Simulation summary

With DFT (LDA), we obtain for MgHg2S3 (Imm2) a hole eff. mass (directional harmonic avg.) of 0.167 mₑ. With DD-r²SCANH, we obtain for MgTeMoO6 (P21212) a median photon energy hν for optical transitions of 9.130 eV.